Relaxed structures from a DFT study of F2 adsorbed on bare hexagonal La2O3(0001)

They can include metastable forms and reference structures, such as a clean host or a free molecule. Learned potentials proposed many of the starting structures, and made any amorphous part.

A slab (F2La36O54), relaxed in r2SCAN+rVV10 with the first 45 atoms held:
92
Lattice="11.7859 0 0 -5.893 10.2069 0 0 0 27" pbc="T T F"
O 1.963 1.134 5
O 5.891 1.134 5
O 9.82 1.134 5
O -0.001 4.536 5
O 3.927 4.536 5
O 7.856 4.536 5
O -1.966 7.938 5
O 1.963 7.938 5
O 5.891 7.938 5
La -0.001 2.267 5.603
La 3.928 2.267 5.603
La 7.856 2.267 5.603
La -1.965 5.67 5.603
La 1.963 5.67 5.603
La 5.892 5.67 5.603
La -3.93 9.072 5.603
La -0.001 9.072 5.603
La 3.928 9.072 5.603
O 3.926 0 7.106
O 7.855 0 7.106
O 11.784 0 7.106
O 1.962 3.402 7.106
O 5.891 3.402 7.106
O 9.819 3.402 7.106
O -0.002 6.805 7.106
O 3.926 6.805 7.106
O 7.855 6.805 7.106
La 1.96 1.131 8.585
La 5.888 1.131 8.585
La 9.817 1.131 8.585
La -0.005 4.533 8.585
La 3.924 4.533 8.585
La 7.853 4.533 8.585
La -1.969 7.936 8.585
La 1.96 7.936 8.585
La 5.888 7.936 8.585
O -0.004 2.265 9.241
O 3.924 2.265 9.241
O 7.853 2.265 9.241
O -1.968 5.668 9.241
O 1.96 5.668 9.241
O 5.889 5.668 9.241
O -3.933 9.07 9.241
O -0.004 9.07 9.241
O 3.924 9.07 9.241
O 1.962 1.138 11.038
O 5.886 1.125 11.038
O 9.821 1.127 11.014
O 0.007 4.529 11.038
O 7.844 4.52 11.003
O 5.881 7.925 10.997
O 1.944 7.959 11.026
O 3.908 4.517 11.054
O -1.946 7.954 11.08
La -0.037 2.247 11.681
La 3.947 2.246 11.668
La 7.883 2.268 11.71
La -1.999 5.64 11.672
La 1.967 5.72 11.65
La 5.901 5.681 11.721
La -3.977 9.059 11.695
La 0.02 9.09 11.672
La 3.95 9.076 11.716
O 2.107 3.538 13.074
O 7.859 6.742 13.082
O 5.852 10.056 13.143
O 7.856 0.041 13.156
O 5.909 3.424 13.216
O 9.777 3.398 13.154
O 0.03 6.742 13.206
O 3.9 6.806 13.174
O 3.841 0.067 13.259
O 1.113 2.787 13.871
La -1.913 7.91 14.544
La 5.945 1.16 14.679
La 7.861 4.546 14.731
La 1.959 7.938 14.661
La 9.833 1.139 14.827
La 3.999 4.598 14.785
La -0.05 4.741 14.759
La 5.865 8.085 14.842
La 2.201 0.895 14.924
O -0.002 9.09 15.218
O 7.851 2.259 15.325
O -2.022 5.747 15.292
O 5.905 5.736 15.328
O -3.792 8.868 15.33
O 3.801 9.066 15.313
O 3.997 2.303 15.381
O 1.999 5.685 15.357
F 0.098 0.431 15.955
F -0.896 2.939 15.978

A slab (F2La36O54), relaxed in r2SCAN+rVV10 with the first 45 atoms held:
92
Lattice="11.7859 0 0 -5.893 10.2069 0 0 0 27" pbc="T T F"
O 1.963 1.134 5
O 5.891 1.134 5
O 9.82 1.134 5
O -0.001 4.536 5
O 3.927 4.536 5
O 7.856 4.536 5
O -1.966 7.938 5
O 1.963 7.938 5
O 5.891 7.938 5
La -0.001 2.267 5.603
La 3.928 2.267 5.603
La 7.856 2.267 5.603
La -1.965 5.67 5.603
La 1.963 5.67 5.603
La 5.892 5.67 5.603
La -3.93 9.072 5.603
La -0.001 9.072 5.603
La 3.928 9.072 5.603
O 3.926 0 7.106
O 7.855 0 7.106
O 11.784 0 7.106
O 1.962 3.402 7.106
O 5.891 3.402 7.106
O 9.819 3.402 7.106
O -0.002 6.805 7.106
O 3.926 6.805 7.106
O 7.855 6.805 7.106
La 1.96 1.131 8.585
La 5.888 1.131 8.585
La 9.817 1.131 8.585
La -0.005 4.533 8.585
La 3.924 4.533 8.585
La 7.853 4.533 8.585
La -1.969 7.936 8.585
La 1.96 7.936 8.585
La 5.888 7.936 8.585
O -0.004 2.265 9.241
O 3.924 2.265 9.241
O 7.853 2.265 9.241
O -1.968 5.668 9.241
O 1.96 5.668 9.241
O 5.889 5.668 9.241
O -3.933 9.07 9.241
O -0.004 9.07 9.241
O 3.924 9.07 9.241
O 1.956 1.125 11.039
O 9.828 1.124 11.038
O 0 4.532 11.014
O 3.931 4.545 10.995
O 7.86 4.548 11.002
O -1.965 7.94 11.037
O 1.934 7.94 11.027
O 5.884 1.102 11.079
O 5.894 7.959 11.055
La -0.004 2.302 11.68
La 3.912 2.309 11.694
La 7.862 2.305 11.673
La -1.958 5.64 11.71
La 1.968 5.642 11.715
La 5.883 5.649 11.721
La -0.01 9.039 11.672
La 3.884 9.04 11.652
La -3.905 9.058 11.666
O 5.943 3.423 13.081
O 2.073 3.507 13.14
O 5.848 10.017 13.079
O 7.921 -0.001 13.208
O 9.793 3.435 13.156
O -0.04 6.778 13.156
O 3.908 6.816 13.175
O 7.84 6.77 13.214
O 3.825 0.029 13.256
O 0.094 1.049 13.877
La 5.936 1.094 14.544
La 7.847 4.517 14.734
La -1.965 7.872 14.678
La 1.957 7.932 14.662
La 9.609 1.065 14.765
La -0.006 4.513 14.826
La 3.783 4.479 14.838
La 5.87 7.835 14.783
La 2.282 1.035 14.913
O -0.02 9.056 15.22
O 4.163 2.243 15.326
O 7.751 2.27 15.297
O 5.838 5.617 15.328
O -1.965 5.674 15.324
O 1.901 5.772 15.314
O -3.93 8.985 15.38
O 3.928 9.024 15.355
F 1.618 3.08 15.95
F -1.058 2.717 15.982

A slab (F2La36O54), relaxed in r2SCAN+rVV10 with the first 45 atoms held:
92
Lattice="11.7859 0 0 -5.893 10.2069 0 0 0 27" pbc="T T F"
O 1.963 1.134 5
O 5.891 1.134 5
O 9.82 1.134 5
O -0.001 4.536 5
O 3.927 4.536 5
O 7.856 4.536 5
O -1.966 7.938 5
O 1.963 7.938 5
O 5.891 7.938 5
La -0.001 2.267 5.603
La 3.928 2.267 5.603
La 7.856 2.267 5.603
La -1.965 5.67 5.603
La 1.963 5.67 5.603
La 5.892 5.67 5.603
La -3.93 9.072 5.603
La -0.001 9.072 5.603
La 3.928 9.072 5.603
O 3.926 0 7.106
O 7.855 0 7.106
O 11.784 0 7.106
O 1.962 3.402 7.106
O 5.891 3.402 7.106
O 9.819 3.402 7.106
O -0.002 6.805 7.106
O 3.926 6.805 7.106
O 7.855 6.805 7.106
La 1.96 1.131 8.585
La 5.888 1.131 8.585
La 9.817 1.131 8.585
La -0.005 4.533 8.585
La 3.924 4.533 8.585
La 7.853 4.533 8.585
La -1.969 7.936 8.585
La 1.96 7.936 8.585
La 5.888 7.936 8.585
O -0.004 2.265 9.241
O 3.924 2.265 9.241
O 7.853 2.265 9.241
O -1.968 5.668 9.241
O 1.96 5.668 9.241
O 5.889 5.668 9.241
O -3.933 9.07 9.241
O -0.004 9.07 9.241
O 3.924 9.07 9.241
O 1.964 1.125 11.039
O 5.878 1.124 11.04
O -0.01 4.545 10.994
O 3.92 4.532 11.014
O 7.847 4.548 11.002
O 1.987 7.939 11.027
O 5.884 7.94 11.034
O 9.821 1.102 11.078
O -1.974 7.959 11.058
La 0.007 2.31 11.693
La 3.923 2.303 11.679
La 7.845 2.306 11.674
La -1.962 5.649 11.722
La 1.952 5.642 11.715
La 5.879 5.64 11.709
La 0.036 9.039 11.652
La 3.931 9.039 11.672
La -3.962 9.057 11.666
O 9.765 3.423 13.079
O 1.848 3.503 13.137
O -1.931 10.016 13.08
O 5.914 3.441 13.158
O 0.012 6.815 13.175
O 3.963 6.779 13.157
O 7.864 6.768 13.214
O 1.893 10.206 13.209
O 0.093 0.025 13.254
O 3.83 1.05 13.877
La 9.771 1.093 14.546
La 7.858 4.518 14.734
La 1.965 7.93 14.661
La 5.885 7.871 14.681
La 6.098 1.063 14.768
La 0.14 4.477 14.838
La 3.929 4.512 14.826
La -1.949 7.833 14.783
La 1.641 1.035 14.908
O 3.94 9.056 15.223
O -0.241 2.241 15.324
O 7.956 2.27 15.296
O -1.916 5.616 15.326
O 5.886 5.674 15.328
O 2.022 5.771 15.312
O -3.935 8.985 15.378
O -0.007 9.021 15.357
F 2.301 3.08 15.944
F 4.976 2.713 15.983

A slab (F2La36O54), relaxed in r2SCAN+rVV10 with the first 45 atoms held:
92
Lattice="11.7859 0 0 -5.893 10.2069 0 0 0 27" pbc="T T F"
O 1.963 1.134 5
O 5.891 1.134 5
O 9.82 1.134 5
O -0.001 4.536 5
O 3.927 4.536 5
O 7.856 4.536 5
O -1.966 7.938 5
O 1.963 7.938 5
O 5.891 7.938 5
La -0.001 2.267 5.603
La 3.928 2.267 5.603
La 7.856 2.267 5.603
La -1.965 5.67 5.603
La 1.963 5.67 5.603
La 5.892 5.67 5.603
La -3.93 9.072 5.603
La -0.001 9.072 5.603
La 3.928 9.072 5.603
O 3.926 0 7.106
O 7.855 0 7.106
O 11.784 0 7.106
O 1.962 3.402 7.106
O 5.891 3.402 7.106
O 9.819 3.402 7.106
O -0.002 6.805 7.106
O 3.926 6.805 7.106
O 7.855 6.805 7.106
La 1.96 1.131 8.585
La 5.888 1.131 8.585
La 9.817 1.131 8.585
La -0.005 4.533 8.585
La 3.924 4.533 8.585
La 7.853 4.533 8.585
La -1.969 7.936 8.585
La 1.96 7.936 8.585
La 5.888 7.936 8.585
O -0.004 2.265 9.241
O 3.924 2.265 9.241
O 7.853 2.265 9.241
O -1.968 5.668 9.241
O 1.96 5.668 9.241
O 5.889 5.668 9.241
O -3.933 9.07 9.241
O -0.004 9.07 9.241
O 3.924 9.07 9.241
O 1.976 1.125 11.028
O 5.895 1.127 11.011
O 9.793 1.068 10.983
O 3.929 4.526 11.034
O 2.008 7.986 10.989
O 5.854 7.955 11.004
O -0.025 4.545 11.094
O 7.868 4.55 11.094
O -1.984 7.921 11.109
La 1.955 5.723 11.644
La -0.049 2.23 11.653
La 3.95 2.25 11.666
La 7.872 2.263 11.696
La 5.891 5.694 11.684
La -3.97 9.062 11.698
La 0.008 9.054 11.694
La 3.941 9.071 11.704
La -1.965 5.666 11.795
O 0.055 0.11 13.144
O 9.845 3.08 13.085
O 0.277 6.935 13.073
O 7.742 0.058 13.245
O 3.879 6.682 13.178
O 7.606 6.917 13.164
O 3.963 0.119 13.274
O 5.816 3.333 13.254
O 1.975 3.38 13.26
La 3.872 4.67 14.544
O -1.872 5.609 14.464
La 1.85 1.129 14.592
La 0.107 4.464 14.577
La 5.989 1.065 14.674
La 9.812 1.166 14.698
La 1.923 7.927 14.694
La 7.779 4.607 14.801
La -2.067 7.954 14.799
La 5.987 7.866 14.857
O 3.955 9.053 15.155
O -3.961 9.211 15.248
O 5.742 5.598 15.304
O 1.937 5.672 15.335
O -0.014 2.278 15.353
O 7.85 2.303 15.358
O -0.035 9.033 15.354
O 3.931 2.398 15.575
F -3.673 6.655 16.139
F 3.869 1.262 16.514

A slab (F2La36O54), relaxed in r2SCAN+rVV10 with the first 45 atoms held:
92
Lattice="11.7859 0 0 -5.893 10.2069 0 0 0 27" pbc="T T F"
O 1.963 1.134 5
O 5.891 1.134 5
O 9.82 1.134 5
O -0.001 4.536 5
O 3.927 4.536 5
O 7.856 4.536 5
O -1.966 7.938 5
O 1.963 7.938 5
O 5.891 7.938 5
La -0.001 2.267 5.603
La 3.928 2.267 5.603
La 7.856 2.267 5.603
La -1.965 5.67 5.603
La 1.963 5.67 5.603
La 5.892 5.67 5.603
La -3.93 9.072 5.603
La -0.001 9.072 5.603
La 3.928 9.072 5.603
O 3.926 0 7.106
O 7.855 0 7.106
O 11.784 0 7.106
O 1.962 3.402 7.106
O 5.891 3.402 7.106
O 9.819 3.402 7.106
O -0.002 6.805 7.106
O 3.926 6.805 7.106
O 7.855 6.805 7.106
La 1.96 1.131 8.585
La 5.888 1.131 8.585
La 9.817 1.131 8.585
La -0.005 4.533 8.585
La 3.924 4.533 8.585
La 7.853 4.533 8.585
La -1.969 7.936 8.585
La 1.96 7.936 8.585
La 5.888 7.936 8.585
O -0.004 2.265 9.241
O 3.924 2.265 9.241
O 7.853 2.265 9.241
O -1.968 5.668 9.241
O 1.96 5.668 9.241
O 5.889 5.668 9.241
O -3.933 9.07 9.241
O -0.004 9.07 9.241
O 3.924 9.07 9.241
O 9.82 1.108 11.038
O -0.035 4.547 10.989
O 7.87 4.572 10.995
O -1.994 7.89 10.975
O 1.999 7.949 11.048
O 1.993 1.149 11.062
O 5.869 1.141 11.063
O 3.929 4.506 11.063
O 5.865 7.938 11.072
La -0.003 2.295 11.708
La 3.936 2.263 11.696
La 7.865 2.318 11.665
La 1.919 5.647 11.684
La 5.906 5.641 11.701
La -1.954 5.667 11.715
La -0.052 9.025 11.666
La -3.906 9.07 11.707
La 3.935 9.084 11.66
O 9.786 3.361 13.146
O 6.137 3.466 13.144
O 0.048 6.847 13.134
O -1.913 9.863 13.128
O 7.775 0.032 13.237
O 0.058 0.11 13.227
O 1.734 3.554 13.196
O 7.791 6.841 13.224
O 3.847 6.712 13.271
F 3.976 2.198 14.269
La 6.081 1.085 14.591
La 2.02 7.912 14.559
La 9.799 1.143 14.654
La 7.828 4.539 14.708
La 5.887 7.903 14.685
La 1.787 1.151 14.831
La 0.034 4.527 14.819
La 3.796 4.64 14.783
La -2.041 8.01 14.758
O -1.969 5.678 15.227
O 3.931 9.065 15.181
O 5.825 5.648 15.346
O -0.137 2.243 15.363
O 7.848 2.264 15.361
O 1.933 5.804 15.361
O -4.048 9.102 15.363
O 0.128 9.021 15.482
F 2.523 3.079 16.137
O -0.952 9.791 16.103
